Ni₃Cu₃Zn in No. 176 was studied in r2SCAN meta-GGA, where its mean Ni Bader volume equals 11.2 Å^3, its mean Cu Bader volume equals 11.3 Å^3 and its mean Zn Bader volume equals 11.0 Å^3.
Within r2SCAN meta-GGA, VCrPt₃ in No. 15 is found to have a mean V Bader volume of 9.6 Å^3, a mean Cr Bader volume of 10.0 Å^3 and a mean Pt Bader volume of 17.8 Å^3.
ZrAg₂ in No. 139 was studied in r2SCAN meta-GGA, where its mean Zr Bader volume equals 15.6 Å^3 and its mean Ag Bader volume equals 20.6 Å^3.
Within r2SCAN meta-GGA, WRh₂ in No. 62 is found to have a mean W Bader volume of 13.4 Å^3 and a mean Rh Bader volume of 14.7 Å^3.
ordered Rb₀.₅K₀.₅InTe₂ in No. 97 was studied in r2SCAN+rVV10, where its mean Rb Bader volume equals 27.0 Å^3, its mean K Bader volume equals 22.1 Å^3, its mean In Bader volume equals 23.0 Å^3 and its mean Te Bader volume equals 46.1 Å^3.
YbSiO₃ in No. 221 was studied in r2SCAN meta-GGA, where its mean Yb Bader volume equals 12.5 Å^3, its mean Si Bader volume equals 2.6 Å^3 and its mean O Bader volume equals 10.6 Å^3.
Zr₅Ge₄ in No. 62 was studied in r2SCAN meta-GGA, where its mean Zr Bader volume equals 15.7 Å^3 and its mean Ge Bader volume equals 23.9 Å^3.
Within r2SCAN meta-GGA, Ti5Al2C3 in R-3m is found to have a mean Ti Bader volume of 9.6 Å^3, a mean Al Bader volume of 22.6 Å^3 and a mean C Bader volume of 12.8 Å^3.
Ba₅Ag₂Ga in No. 140 was studied in r2SCAN meta-GGA, where its mean Ba Bader volume equals 36.9 Å^3, its mean Ag Bader volume equals 40.7 Å^3 and its mean Ga Bader volume equals 56.9 Å^3.
C₉H₁₁Br₂NO₂ in No. 2 was studied in r2SCAN+rVV10, where its mean C Bader volume equals 7.2 Å^3, its mean H Bader volume equals 5.7 Å^3, its mean O Bader volume equals 17.2 Å^3, its mean N Bader volume equals 9.8 Å^3 and its mean Br Bader volume equals 32.8 Å^3.
Within r2SCAN meta-GGA, Ti₆NiCu in No. 139 is found to have a mean Ti Bader volume of 14.6 Å^3, a mean Ni Bader volume of 18.2 Å^3 and a mean Cu Bader volume of 17.4 Å^3.
Within r2SCAN meta-GGA, Sc2MgN in Cmcm is found to have a mean Sc Bader volume of 13.3 Å^3, a mean Mg Bader volume of 26.6 Å^3 and a mean N Bader volume of 15.2 Å^3.